Simulation summary

When Cu3Co4O12 (space group Im-3) is calculated with r2SCAN+U, the Cu–O nearest-neighbor distance is 1.81 Å and the Co–O nearest-neighbor distance is 1.87 Å. When CrP (space group P63/mmc) is calculated with r2SCAN, the Cr–P nearest-neighbor distance is 2.44 Å. When FeNi3 (space group I4/mmm) is calculated with r2SCAN, the Fe–Ni nearest-neighbor distance is 2.48 Å and the dNN(Ni–Ni) is 2.48 Å. When FrVS3 (space group P-1) is calculated with r2SCAN+rVV10, the dNN(S–S) is 2.13 Å, the V–S nearest-neighbor distance is 2.20 Å and the Fr–S nearest-neighbor distance is 3.42 Å. When ordered YHf0.5Zr0.5As2 (space group P2/m) is calculated with r2SCAN, the Hf–As nearest-neighbor distance is 2.74 Å, the Zr–As nearest-neighbor distance is 2.75 Å and the Y–As nearest-neighbor distance is 2.86 Å. We ran r2SCAN on Sr2MgPd4P3 (space group P-4m2) and found that its Pd–P nearest-neighbor distance is 2.40 Å, its Mg–Pd nearest-neighbor distance is 2.57 Å and its Sr–P nearest-neighbor distance is 3.20 Å. We ran r2SCAN on Mn2WSi (space group P4/mmm) and found that its Mn–Si nearest-neighbor distance is 2.47 Å and its Mn–W nearest-neighbor distance is 2.53 Å. We ran r2SCAN on La2Rh8As (space group Amm2) and found that its Rh–As nearest-neighbor distance is 2.33 Å, its dNN(Rh–Rh) is 2.61 Å and its La–Rh nearest-neighbor distance is 3.02 Å.